First-principles data

Within r²SCAN-D4/SMD//B3LYP-D4, the aqueous reaction H2SO4 + Si(OH)3(OSiF(OH)2) → SiF(OH)2(OS(O)2(OH)) + Si(OH)4 (undissociated solutes at 1 mol L⁻¹ in pure water, no explicit solvent molecules) (remark: checked against only a few measurements) is found to have a Gibbs energy of reaction at 25 °C of 27.7 kJ/mol.

the reaction HCl + Ti(NH₂)₃(NHTi(NH₂)₃) → TiCl(NH₂)₃ + Ti(NH₂)₄ in aqueous solution (undissociated solutes at 1 mol L⁻¹ in pure water, no explicit solvent molecules) was studied in DLPNO-CCSD(T)/CBS//B3LYP-D4 plus ωB97M-V/SMD solvation (remark: checked against only a few measurements), where its Gibbs energy of reaction at 25 °C equals -59.7 kJ/mol.

the H₂O₂ + SiH(SiH₃)₂(OSiH₃) reaction yielding H₂O + Si(OH)(SiH₃)₂(OSiH₃) in water (undissociated solutes at 1 mol L⁻¹ in pure water, no explicit solvent molecules) was studied in ωB97M-V/C-PCM//B3LYP-D4 (remark: checked against only a few measurements), where its Gibbs energy of reaction at 25 °C equals -428.7 kJ/mol.

the aqueous reaction H2O + SiH(OH)2(SiH3) → Si(OH)3(SiH3) + H2 (undissociated molecules at 1 mol/L in pure water, no explicit solvent) was studied in ωB97M-V/SMD//B3LYP-D4 (remark: checked against only a few measurements), where its Gibbs energy of reaction at 25 °C equals -91.1 kJ/mol and its electronic energy of reaction equals -79.8 kJ/mol.

Within r²SCAN-D4/SMD//B3LYP-D4, the SiH(OH)(NH₂)(SiH₃) + H₂O reaction yielding Si(OH)₂(NH₂)(SiH₃) + H₂ in water (undissociated solutes at 1 mol L⁻¹ in pure water, no explicit solvent molecules) (remark: checked against only a few measurements) is found to have a Gibbs energy of reaction at 25 °C of -93.0 kJ/mol.

the HF + Si(NH₂)₂(SiH₃)(NHSiH₃) reaction yielding SiH₃(NH₂) + SiF(NH₂)₂(SiH₃) in water (undissociated solutes at 1 mol L⁻¹ in pure water, no explicit solvent molecules) was studied in r²SCAN-D4/SMD//B3LYP-D4 (remark: checked against only a few measurements; the continuum hydrates HF too weakly), where its Gibbs energy of reaction at 25 °C equals -87.1 kJ/mol.

Within ωB97M-V/C-PCM//B3LYP-D4, the H₂O₂ + SiH(GeH₃)₃ reaction yielding H₂O + SiH(GeH₃)₂(OGeH₃) in water (undissociated solutes at 1 mol L⁻¹ in pure water, no explicit solvent molecules) (remark: checked against only a few measurements) is found to have a Gibbs energy of reaction at 25 °C of -405.4 kJ/mol.

Within ωB97M-V/SMD//B3LYP-D4, the aqueous reaction H2O + H8O7Si5 (SMILES O[Si]12O[SiH2]O[SiH](O[SiH2]O1)O[SiH2]O2) → H10O8Si5 (SMILES O[SiH2]O[SiH]1O[SiH2]O[Si](O)(O)O[SiH2]O1) (undissociated solutes at 1 mol L⁻¹ in pure water, no explicit solvent molecules) (remark: checked against only a few measurements) is found to have a Gibbs energy of reaction at 25 °C of 17.4 kJ/mol and an electronic energy of reaction of -15.3 kJ/mol.

the H₂O + SiF(OH)(SiH₃)₂ reaction yielding SiF(OH)₂(SiH₃) + SiH₄ in water (undissociated solutes at 1 mol L⁻¹ in pure water, no explicit solvent molecules) was studied in r²SCAN-D4/SMD//B3LYP-D4 (remark: checked against only a few measurements), where its Gibbs energy of reaction at 25 °C equals -123.7 kJ/mol.

Within r²SCAN-D4/SMD//B3LYP-D4, the aqueous reaction HCl + SiF(NH2)2(NHSiH3) → SiH3(NH2) + SiFCl(NH2)2 (undissociated molecules at 1 mol/L in pure water, no explicit solvent) (remark: checked against only a few measurements) is found to have a Gibbs energy of reaction at 25 °C of -35.5 kJ/mol.

the S(O)₂(OH)(OOH) + Si(OH)₂(GeH₃)₂ reaction yielding H₂SO₄ + Si(OH)₂(GeH₃)(OGeH₃) in water (undissociated solutes at 1 mol L⁻¹ in pure water, no explicit solvent molecules) was studied in LC-ωPBE-D3(BJ)/SMD//B3LYP-D4 (remark: checked against only a few measurements), where its Gibbs energy of reaction at 25 °C equals -489.1 kJ/mol.

Within LC-ωPBE-D3(BJ)/SMD//B3LYP-D4, the aqueous reaction H3PO4 + Hf(OH)3(NHHf(OH)3) → P(O)(OH)2(OHf(OH)3) + Hf(OH)3(NH2) (undissociated solutes at 1 mol L⁻¹ in pure water, no explicit solvent molecules) (remark: checked against only a few measurements) is found to have a Gibbs energy of reaction at 25 °C of -87.2 kJ/mol.

the CH₃C(O)OOH + GeHF₂(SiH₃) reaction yielding CH₃COOH + GeHF₂(OSiH₃) in water (undissociated solutes at 1 mol L⁻¹ in pure water, no explicit solvent molecules) was studied in LC-ωPBE-D3(BJ)/SMD//B3LYP-D4 (remark: checked against only a few measurements), where its Gibbs energy of reaction at 25 °C equals -441.3 kJ/mol.

Within LC-ωPBE-D3(BJ)/SMD//B3LYP-D4, the H₂O + GeH(OH)₂(SiH₃) reaction yielding H₂ + Ge(OH)₃(SiH₃) in water (undissociated solutes at 1 mol L⁻¹ in pure water, no explicit solvent molecules) (remark: checked against only a few measurements) is found to have a Gibbs energy of reaction at 25 °C of -20.0 kJ/mol.

Within r²SCAN-D4/SMD//B3LYP-D4, the HF + Ge(OH)₂(OGeH₃)₂ reaction yielding GeH₃(OH) + GeF(OH)₂(OGeH₃) in water (undissociated solutes at 1 mol L⁻¹ in pure water, no explicit solvent molecules) (remark: checked against only a few measurements; the continuum hydrates HF too weakly) is found to have a Gibbs energy of reaction at 25 °C of -27.5 kJ/mol.

the CH₃C(O)OOH + GeHF₂(GeH₃) reaction yielding CH₃COOH + GeF₂(OH)(GeH₃) in water (undissociated solutes at 1 mol L⁻¹ in pure water, no explicit solvent molecules) was studied in ωB97M-V/SMD//B3LYP-D4 (remark: checked against only a few measurements), where its Gibbs energy of reaction at 25 °C equals -389.4 kJ/mol and its electronic energy of reaction equals -395.0 kJ/mol.

Within DLPNO-CCSD(T)/CBS//B3LYP-D4 plus ωB97M-V/SMD solvation, the aqueous reaction Si(OH)2(OSiH3)(CH=CH2) + HF → SiF(OH)2(CH=CH2) + SiH3(OH) (undissociated molecules at 1 mol/L in pure water, no explicit solvent) (remark: checked against only a few measurements; the continuum hydrates HF too weakly) is found to have a Gibbs energy of reaction at 25 °C of -30.1 kJ/mol.

the aqueous reaction Si(NH2)3(NHSiH3) + H3PO4 → NH3 + Si(NH2)2(NHSiH3)(OP(O)(OH)2) (undissociated molecules at 1 mol/L in pure water, no explicit solvent) was studied in ωB97M-V/SMD//B3LYP-D4 (remark: checked against only a few measurements), where its Gibbs energy of reaction at 25 °C equals -78.1 kJ/mol and its electronic energy of reaction equals -94.5 kJ/mol.

the H₂O + Ge(OH)₂(SiH₃)₂ reaction yielding Ge(OH)₃(SiH₃) + SiH₄ in water (undissociated solutes at 1 mol L⁻¹ in pure water, no explicit solvent molecules) was studied in r²SCAN-D4/SMD//B3LYP-D4 (remark: checked against only a few measurements), where its Gibbs energy of reaction at 25 °C equals -40.2 kJ/mol.

Within LC-ωPBE-D3(BJ)/SMD//B3LYP-D4, the aqueous reaction H2O + Al(OH)2(OAlF2(H2O))(H2O) → AlF2(OH)(H2O) + Al(OH)3(H2O) (undissociated molecules at 1 mol/L in pure water, no explicit solvent) (remark: checked against only a few measurements) is found to have a Gibbs energy of reaction at 25 °C of 38.9 kJ/mol.

Within r²SCAN-D4/SMD//B3LYP-D4, the HF + SnH₃(GeH₃) reaction yielding GeH₃F + SnH₄ in water (undissociated solutes at 1 mol L⁻¹ in pure water, no explicit solvent molecules) (remark: checked against only a few measurements; the continuum hydrates HF too weakly) is found to have a Gibbs energy of reaction at 25 °C of -12.2 kJ/mol.

Within ωB97M-V/SMD//B3LYP-D4, the aqueous reaction CH3COOH + Si(OH)3(OSi(OH)3) → Si(OH)3(OC(O)(CH3)) + Si(OH)4 (undissociated molecules at 1 mol/L in pure water, no explicit solvent) (remark: checked against only a few measurements) is found to have a Gibbs energy of reaction at 25 °C of 23.3 kJ/mol and an electronic energy of reaction of 28.5 kJ/mol.

the aqueous reaction Br2 + Al(OH)2(SbH2)(H2O) → SbH2Br + AlBr(OH)2(H2O) (undissociated molecules at 1 mol/L in pure water, no explicit solvent) was studied in LC-ωPBE-D3(BJ)/SMD//B3LYP-D4 (remark: checked against only a few measurements), where its Gibbs energy of reaction at 25 °C equals -308.3 kJ/mol.

the HF + GeF(SiH₃)₃ reaction yielding GeF₂(SiH₃)₂ + SiH₄ in water (undissociated solutes at 1 mol L⁻¹ in pure water, no explicit solvent molecules) was studied in ωB97M-V/SMD//B3LYP-D4 (remark: checked against only a few measurements; the continuum hydrates HF too weakly), where its Gibbs energy of reaction at 25 °C equals -53.7 kJ/mol and its electronic energy of reaction equals -44.2 kJ/mol.